{"compound": "gas-phase ligand exchange MoHCp(CO)3 + AlCl3 → MoHCl(CO)3 + AlCpCl2", "method": "transition-state theory with Eckart tunneling on ωB97M-V//ωB97X-D3(BJ)", "remark": "not checked against measurements; in ωB97M-V at 300 °C it's limited by the products' separation, so only an upper bound", "base-10 logarithm of the limiting high-pressure rate constant k∞ in cm³ molecule⁻¹ s⁻¹ at 100 °C": -34.5, "base-10 logarithm of the limiting high-pressure rate constant k∞ in cm³ molecule⁻¹ s⁻¹ at 200 °C": -28.8, "base-10 logarithm of the limiting high-pressure rate constant k∞ in cm³ molecule⁻¹ s⁻¹ at 300 °C": -25.1, "base-10 logarithm of the limiting high-pressure rate constant k∞ in cm³ molecule⁻¹ s⁻¹ at 400 °C": -22.4}
{"compound": "oxo-transfer reaction Pt(CH3)2(CO)2 + N2O → PtO(CH3)2(CO)2 + N2 in the gas phase", "method": "transition-state theory with Eckart tunneling on PBE0-D3(BJ)//ωB97X-D3(BJ)", "remark": "the same calculation in ωB97M-V missed its lab check on rates; a far lower saddle may exist", "base-10 logarithm of the limiting high-pressure rate constant k∞ in cm³ molecule⁻¹ s⁻¹ at 100 °C": -46.6, "base-10 logarithm of the limiting high-pressure rate constant k∞ in cm³ molecule⁻¹ s⁻¹ at 200 °C": -39.5, "base-10 logarithm of the limiting high-pressure rate constant k∞ in cm³ molecule⁻¹ s⁻¹ at 300 °C": -34.8, "base-10 logarithm of the limiting high-pressure rate constant k∞ in cm³ molecule⁻¹ s⁻¹ at 400 °C": -31.4}
{"compound": "gas-phase conversion of WCl5 to W(PH2)Cl4 via protonolysis by PH3 with release of HCl", "method": "transition-state theory with Eckart tunneling on PW6B95-D3(BJ)//ωB97X-D3(BJ)", "remark": "the same calculation in ωB97M-V missed its lab check on rates; strong spin-orbit coupling is left out", "base-10 logarithm of the limiting high-pressure rate constant k∞ in cm³ molecule⁻¹ s⁻¹ at 100 °C": -23.1, "base-10 logarithm of the limiting high-pressure rate constant k∞ in cm³ molecule⁻¹ s⁻¹ at 200 °C": -21.1, "base-10 logarithm of the limiting high-pressure rate constant k∞ in cm³ molecule⁻¹ s⁻¹ at 300 °C": -19.7, "base-10 logarithm of the limiting high-pressure rate constant k∞ in cm³ molecule⁻¹ s⁻¹ at 400 °C": -18.7}
{"compound": "gas-phase ligand exchange Ta((CH3)3CN)(N(CH3)2)3 + SiH2I2 → Ta((CH3)3CN)(N(CH3)2)2I + SiH2IN(CH3)2", "method": "transition-state theory with Eckart tunneling on PBE0-D3(BJ)//ωB97X-D3(BJ)", "remark": "not checked against measurements; a far lower saddle may exist; overstated, as the saddle lies below the reactants", "base-10 logarithm of the limiting high-pressure rate constant k∞ in cm³ molecule⁻¹ s⁻¹ at 100 °C": -14.4, "base-10 logarithm of the limiting high-pressure rate constant k∞ in cm³ molecule⁻¹ s⁻¹ at 200 °C": -15.0, "base-10 logarithm of the limiting high-pressure rate constant k∞ in cm³ molecule⁻¹ s⁻¹ at 300 °C": -15.4, "base-10 logarithm of the limiting high-pressure rate constant k∞ in cm³ molecule⁻¹ s⁻¹ at 400 °C": -15.6}
{"compound": "vapor-phase ligand metathesis of SiH2I2 with Ga(CH3)3 giving SiHI2CH3 and GaH(CH3)2", "method": "transition-state theory with Eckart tunneling on PBE0-D3(BJ)//ωB97X-D3(BJ)", "remark": "not checked against measurements", "base-10 logarithm of the limiting high-pressure rate constant k∞ in cm³ molecule⁻¹ s⁻¹ at 100 °C": -25.6, "base-10 logarithm of the limiting high-pressure rate constant k∞ in cm³ molecule⁻¹ s⁻¹ at 200 °C": -23.4, "base-10 logarithm of the limiting high-pressure rate constant k∞ in cm³ molecule⁻¹ s⁻¹ at 300 °C": -22.0, "base-10 logarithm of the limiting high-pressure rate constant k∞ in cm³ molecule⁻¹ s⁻¹ at 400 °C": -21.0}
{"compound": "gas-phase reaction CoCp2 + Si(OCH3)(OSiH3)3 → Co(CH3O)Cp + Si(OSiH3)3(cyclo[CHCHCHCHCH])", "system": "second reactant: a molecular model of a methoxy group; surface modeled: silica", "method": "transition-state theory with Eckart tunneling on r2SCAN-D4//ωB97X-D3(BJ)", "remark": "not checked against measurements; another of the model's groups binds in the highest saddle, which may lie too low; needs a change of spin, so may be far slower; another path, which needs no crossing of spins, may set the rate", "log10 k at 100 °C (quartet path, high-pressure limit, k in cm³ molecule⁻¹ s⁻¹)": -40.0, "log10 k at 200 °C (quartet path, high-pressure limit, k in cm³ molecule⁻¹ s⁻¹)": -35.0, "log10 k at 300 °C (quartet path, high-pressure limit, k in cm³ molecule⁻¹ s⁻¹)": -31.7, "log10 k at 400 °C (quartet path, high-pressure limit, k in cm³ molecule⁻¹ s⁻¹)": -29.4}
{"compound": "the gas-phase protolysis RhF5I + HI → RhF4I2 + HF", "method": "transition-state theory with Eckart tunneling on r2SCAN-D4//ωB97X-D3(BJ)", "remark": "the same calculation in ωB97M-V missed its lab check on rates; in ωB97M-V at 300 °C it's limited by collisions, so only an upper bound; spin-contaminated; a ground state's spin is unsure; needs a change of spin, so may be far slower; a far lower saddle may exist; overstated, as the saddle lies below the reactants; a path in another spin may be far faster", "log10 k at 100 °C (quartet path, high-pressure limit, k in cm³ molecule⁻¹ s⁻¹)": -9.6, "log10 k at 200 °C (quartet path, high-pressure limit, k in cm³ molecule⁻¹ s⁻¹)": -9.6, "log10 k at 300 °C (quartet path, high-pressure limit, k in cm³ molecule⁻¹ s⁻¹)": -9.6, "log10 k at 400 °C (quartet path, high-pressure limit, k in cm³ molecule⁻¹ s⁻¹)": -9.6}
{"compound": "the gas-phase abstraction Rh(EtCp)(cod) + OH → Rh(cyclo[C(CH2CH2)CHCHCHCH])(cod) + H2O", "system": "cod: 1,5-cyclooctadiene", "method": "transition-state theory with Eckart tunneling on PBE0-D3(BJ)//ωB97X-D3(BJ)", "remark": "not checked against measurements", "base-10 logarithm of the limiting high-pressure rate constant k∞ in cm³ molecule⁻¹ s⁻¹ at 100 °C": -11.0, "base-10 logarithm of the limiting high-pressure rate constant k∞ in cm³ molecule⁻¹ s⁻¹ at 200 °C": -11.3, "base-10 logarithm of the limiting high-pressure rate constant k∞ in cm³ molecule⁻¹ s⁻¹ at 300 °C": -11.4, "base-10 logarithm of the limiting high-pressure rate constant k∞ in cm³ molecule⁻¹ s⁻¹ at 400 °C": -11.5}
{"compound": "the gas-phase ligand exchange AlH(CH3)Cl + SiH4 → AlH2Cl + SiH3CH3", "method": "transition-state theory with Eckart tunneling on r2SCAN-D4//ωB97X-D3(BJ)", "remark": "not checked against measurements", "base-10 logarithm of the limiting high-pressure rate constant k∞ in cm³ molecule⁻¹ s⁻¹ at 100 °C": -26.7, "base-10 logarithm of the limiting high-pressure rate constant k∞ in cm³ molecule⁻¹ s⁻¹ at 200 °C": -24.0, "base-10 logarithm of the limiting high-pressure rate constant k∞ in cm³ molecule⁻¹ s⁻¹ at 300 °C": -22.2, "base-10 logarithm of the limiting high-pressure rate constant k∞ in cm³ molecule⁻¹ s⁻¹ at 400 °C": -20.9}
{"compound": "gas-phase conversion of BCl2CH3 to BCl3 via protonolysis by HCl with release of CH4", "method": "transition-state theory with Eckart tunneling on CCSD(T)//ωB97X-D3(BJ)", "remark": "the same calculation in ωB97M-V missed its lab check on rates", "base-10 logarithm of the limiting high-pressure rate constant k∞ in cm³ molecule⁻¹ s⁻¹ at 100 °C": -32.8, "base-10 logarithm of the limiting high-pressure rate constant k∞ in cm³ molecule⁻¹ s⁻¹ at 200 °C": -28.7, "base-10 logarithm of the limiting high-pressure rate constant k∞ in cm³ molecule⁻¹ s⁻¹ at 300 °C": -26.0, "base-10 logarithm of the limiting high-pressure rate constant k∞ in cm³ molecule⁻¹ s⁻¹ at 400 °C": -24.1}
{"compound": "vapor-phase ligand metathesis of GeCl2(CH3)2 with Al(CH3)3 giving GeCl(CH3)3 and Al(CH3)2Cl", "method": "transition-state theory with Eckart tunneling on PW6B95-D3(BJ)//ωB97X-D3(BJ)", "remark": "not checked against measurements", "base-10 logarithm of the limiting high-pressure rate constant k∞ in cm³ molecule⁻¹ s⁻¹ at 100 °C": -23.4, "base-10 logarithm of the limiting high-pressure rate constant k∞ in cm³ molecule⁻¹ s⁻¹ at 200 °C": -21.7, "base-10 logarithm of the limiting high-pressure rate constant k∞ in cm³ molecule⁻¹ s⁻¹ at 300 °C": -20.6, "base-10 logarithm of the limiting high-pressure rate constant k∞ in cm³ molecule⁻¹ s⁻¹ at 400 °C": -19.8}
{"compound": "gas-phase conversion of Nb(OH)F4 to Nb(OH)2F3 via protonolysis by H2O with release of HF", "method": "transition-state theory with Eckart tunneling on r2SCAN-D4//ωB97X-D3(BJ)", "remark": "the same calculation in ωB97M-V missed its lab check on rates", "base-10 logarithm of the limiting high-pressure rate constant k∞ in cm³ molecule⁻¹ s⁻¹ at 100 °C": -14.6, "base-10 logarithm of the limiting high-pressure rate constant k∞ in cm³ molecule⁻¹ s⁻¹ at 200 °C": -14.1, "base-10 logarithm of the limiting high-pressure rate constant k∞ in cm³ molecule⁻¹ s⁻¹ at 300 °C": -13.9, "base-10 logarithm of the limiting high-pressure rate constant k∞ in cm³ molecule⁻¹ s⁻¹ at 400 °C": -13.8}
{"compound": "the gas-phase protolysis Sn(CH3)3I + HI → Sn(CH3)2I2 + CH4", "method": "transition-state theory with Eckart tunneling on PBE0-D3(BJ)//ωB97X-D3(BJ)", "remark": "the same calculation in ωB97M-V missed its lab check on rates", "base-10 logarithm of the limiting high-pressure rate constant k∞ in cm³ molecule⁻¹ s⁻¹ at 100 °C": -22.9, "base-10 logarithm of the limiting high-pressure rate constant k∞ in cm³ molecule⁻¹ s⁻¹ at 200 °C": -21.0, "base-10 logarithm of the limiting high-pressure rate constant k∞ in cm³ molecule⁻¹ s⁻¹ at 300 °C": -19.7, "base-10 logarithm of the limiting high-pressure rate constant k∞ in cm³ molecule⁻¹ s⁻¹ at 400 °C": -18.8}
{"compound": "the gas-phase addition WO2Cl2 + HBr → WO(OH)BrCl2", "method": "transition-state theory with Eckart tunneling on r2SCAN-D4//ωB97X-D3(BJ)", "remark": "not checked against measurements; part of the path wasn't followed, so the barrier may be higher; may be far slower at low pressure", "base-10 logarithm of the limiting high-pressure rate constant k∞ in cm³ molecule⁻¹ s⁻¹ at 100 °C": -16.5, "base-10 logarithm of the limiting high-pressure rate constant k∞ in cm³ molecule⁻¹ s⁻¹ at 200 °C": -15.9, "base-10 logarithm of the limiting high-pressure rate constant k∞ in cm³ molecule⁻¹ s⁻¹ at 300 °C": -15.5, "base-10 logarithm of the limiting high-pressure rate constant k∞ in cm³ molecule⁻¹ s⁻¹ at 400 °C": -15.1}
{"compound": "vapor-phase ligand metathesis of Ti(CH3)Br3 with Al(CH3)3 giving Ti(CH3)2Br2 and Al(CH3)2Br", "method": "transition-state theory with Eckart tunneling on r2SCAN-D4//ωB97X-D3(BJ)", "remark": "not checked against measurements; a lower saddle may exist; overstated, as the saddle lies below the reactants", "base-10 logarithm of the limiting high-pressure rate constant k∞ in cm³ molecule⁻¹ s⁻¹ at 100 °C": -17.2, "base-10 logarithm of the limiting high-pressure rate constant k∞ in cm³ molecule⁻¹ s⁻¹ at 200 °C": -16.8, "base-10 logarithm of the limiting high-pressure rate constant k∞ in cm³ molecule⁻¹ s⁻¹ at 300 °C": -16.4, "base-10 logarithm of the limiting high-pressure rate constant k∞ in cm³ molecule⁻¹ s⁻¹ at 400 °C": -16.2}
{"compound": "vapor-phase ligand metathesis of SiH3OCH3 with BH3 giving SiH4 and BH2OCH3", "method": "transition-state theory with Eckart tunneling on ωB97M-V//ωB97X-D3(BJ)", "remark": "not checked against measurements; overstated, as the saddle lies below the reactants", "base-10 logarithm of the limiting high-pressure rate constant k∞ in cm³ molecule⁻¹ s⁻¹ at 100 °C": -13.5, "base-10 logarithm of the limiting high-pressure rate constant k∞ in cm³ molecule⁻¹ s⁻¹ at 200 °C": -13.5, "base-10 logarithm of the limiting high-pressure rate constant k∞ in cm³ molecule⁻¹ s⁻¹ at 300 °C": -13.6, "base-10 logarithm of the limiting high-pressure rate constant k∞ in cm³ molecule⁻¹ s⁻¹ at 400 °C": -13.5}
{"compound": "gas-phase oxidative addition TaHCp2 + N2H4 → TaH(NH2)2Cp2", "method": "transition-state theory with Eckart tunneling on ωB97M-V//ωB97X-D3(BJ)", "remark": "this method missed its lab check on rates; needs a change of spin, so may be far slower; may be far slower at low pressure; a path in another spin may be far faster; strong spin-orbit coupling is left out", "log10 k_HPL (triplet pathway, T = 100 °C, k in cm³/molecule/s)": -33.2, "log10 k_HPL (triplet pathway, T = 200 °C, k in cm³/molecule/s)": -30.5, "log10 k_HPL (triplet pathway, T = 300 °C, k in cm³/molecule/s)": -28.0, "log10 k_HPL (triplet pathway, T = 400 °C, k in cm³/molecule/s)": -26.0}
{"compound": "the gas-phase ligand exchange Rh(C2H4)2(acac) + GeH4 → RhH(C2H4)2 + GeH3OC(CH3)(CHC(CH3)(O))", "system": "acac: acetylacetonate", "method": "transition-state theory with Eckart tunneling on PW6B95-D3(BJ)//ωB97X-D3(BJ)", "remark": "not checked against measurements; a far lower saddle may exist", "base-10 logarithm of the limiting high-pressure rate constant k∞ in cm³ molecule⁻¹ s⁻¹ at 100 °C": -32.4, "base-10 logarithm of the limiting high-pressure rate constant k∞ in cm³ molecule⁻¹ s⁻¹ at 200 °C": -28.3, "base-10 logarithm of the limiting high-pressure rate constant k∞ in cm³ molecule⁻¹ s⁻¹ at 300 °C": -25.7, "base-10 logarithm of the limiting high-pressure rate constant k∞ in cm³ molecule⁻¹ s⁻¹ at 400 °C": -23.8}
{"compound": "gas-phase reaction Hf(MeCp)2(CH3)2 + SiH(NH2)3 → HfH(MeCp)2(CH3) + Si(CH3)(NH2)3", "system": "second reactant: a molecular model of a hydride on nitride; surface modeled: silicon nitride", "method": "transition-state theory with Eckart tunneling on r2SCAN-D4//ωB97X-D3(BJ)", "remark": "not checked against measurements", "base-10 logarithm of the limiting high-pressure rate constant k∞ in cm³ molecule⁻¹ s⁻¹ at 100 °C": -27.7, "base-10 logarithm of the limiting high-pressure rate constant k∞ in cm³ molecule⁻¹ s⁻¹ at 200 °C": -25.6, "base-10 logarithm of the limiting high-pressure rate constant k∞ in cm³ molecule⁻¹ s⁻¹ at 300 °C": -24.2, "base-10 logarithm of the limiting high-pressure rate constant k∞ in cm³ molecule⁻¹ s⁻¹ at 400 °C": -23.2}
{"compound": "gas-phase abstraction Cu(CH3NC(CH3)NCH3) + OH → Cu(CH3NC(CH2)NCH3) + H2O", "system": "Me-amd: N,N'-dimethylacetamidinate", "method": "transition-state theory with Eckart tunneling on r2SCAN-D4//ωB97X-D3(BJ)", "remark": "not checked against measurements; in ωB97M-V at 300 °C it's limited by collisions, so only an upper bound; overstated, as the saddle lies below the reactants; the pair may be trapped as a complex", "base-10 logarithm of the limiting high-pressure rate constant k∞ in cm³ molecule⁻¹ s⁻¹ at 100 °C": -9.2, "base-10 logarithm of the limiting high-pressure rate constant k∞ in cm³ molecule⁻¹ s⁻¹ at 200 °C": -9.2, "base-10 logarithm of the limiting high-pressure rate constant k∞ in cm³ molecule⁻¹ s⁻¹ at 300 °C": -9.2, "base-10 logarithm of the limiting high-pressure rate constant k∞ in cm³ molecule⁻¹ s⁻¹ at 400 °C": -9.1}
{"compound": "vapor-phase conversion of Hf(CH3O)4 to Hf(N(CH3)2)(CH3O)3 by ligand exchange with SiH3N(CH3)2 (byproduct SiH3OCH3)", "method": "transition-state theory with Eckart tunneling on PBE0-D3(BJ)//ωB97X-D3(BJ)", "remark": "not checked against measurements; part of the path wasn't followed, so the barrier may be higher", "base-10 logarithm of the limiting high-pressure rate constant k∞ in cm³ molecule⁻¹ s⁻¹ at 100 °C": -19.1, "base-10 logarithm of the limiting high-pressure rate constant k∞ in cm³ molecule⁻¹ s⁻¹ at 200 °C": -18.2, "base-10 logarithm of the limiting high-pressure rate constant k∞ in cm³ molecule⁻¹ s⁻¹ at 300 °C": -17.6, "base-10 logarithm of the limiting high-pressure rate constant k∞ in cm³ molecule⁻¹ s⁻¹ at 400 °C": -17.1}
{"compound": "gas-phase addition Mo((CH3)3CN)2Cl2 + BH3 → MoH(BH2NC(CH3)3)((CH3)3CN)Cl2", "method": "transition-state theory with Eckart tunneling on PW6B95-D3(BJ)//ωB97X-D3(BJ)", "remark": "not checked against measurements; in ωB97M-V at 300 °C it's limited by collisions, so only an upper bound; overstated, as the saddle lies below the reactants; may be far slower at low pressure", "base-10 logarithm of the limiting high-pressure rate constant k∞ in cm³ molecule⁻¹ s⁻¹ at 100 °C": -9.2, "base-10 logarithm of the limiting high-pressure rate constant k∞ in cm³ molecule⁻¹ s⁻¹ at 200 °C": -9.2, "base-10 logarithm of the limiting high-pressure rate constant k∞ in cm³ molecule⁻¹ s⁻¹ at 300 °C": -9.1, "base-10 logarithm of the limiting high-pressure rate constant k∞ in cm³ molecule⁻¹ s⁻¹ at 400 °C": -9.1}
{"compound": "gas-phase conversion of Si(OCH3)4 to Si(OCH2CH3)(OCH3)3 via protonolysis by CH3CH2OH with release of CH3OH", "method": "transition-state theory with Eckart tunneling on r2SCAN-D4//ωB97X-D3(BJ)", "remark": "the same calculation in ωB97M-V missed its lab check on rates", "base-10 logarithm of the limiting high-pressure rate constant k∞ in cm³ molecule⁻¹ s⁻¹ at 100 °C": -26.6, "base-10 logarithm of the limiting high-pressure rate constant k∞ in cm³ molecule⁻¹ s⁻¹ at 200 °C": -24.3, "base-10 logarithm of the limiting high-pressure rate constant k∞ in cm³ molecule⁻¹ s⁻¹ at 300 °C": -22.7, "base-10 logarithm of the limiting high-pressure rate constant k∞ in cm³ molecule⁻¹ s⁻¹ at 400 °C": -21.6}
{"compound": "the gas-phase ligand exchange SnHCl + SiH4 → SnH2 + SiH3Cl", "method": "transition-state theory with Eckart tunneling on ωB97M-V//ωB97X-D3(BJ)", "remark": "not checked against measurements", "base-10 logarithm of the limiting high-pressure rate constant k∞ in cm³ molecule⁻¹ s⁻¹ at 100 °C": -23.2, "base-10 logarithm of the limiting high-pressure rate constant k∞ in cm³ molecule⁻¹ s⁻¹ at 200 °C": -21.0, "base-10 logarithm of the limiting high-pressure rate constant k∞ in cm³ molecule⁻¹ s⁻¹ at 300 °C": -19.5, "base-10 logarithm of the limiting high-pressure rate constant k∞ in cm³ molecule⁻¹ s⁻¹ at 400 °C": -18.5}